Calculated properties

wurtzite GaN (P63mc), As on N's site next to Li on Ga's site, charge -1, spin 1/2, about C3v symmetry, nucleus: Ga with 3 N at 1.93 to 1.95 Å and 1 As at 2.30 Å, 2.3 Å from the atom with the most spin, mean of 3 alike by r2SCAN on HSE06 geometries (remark: the isotropic part lacks core polarization; in a test radical the isotropic part was over 25% off the all-electron value) -> gallium-69 contact hyperfine constant -6.06 MHz, axial hyperfine coupling constant b of ⁶⁹Ga (with A∥ = a + 2b) 6.68 MHz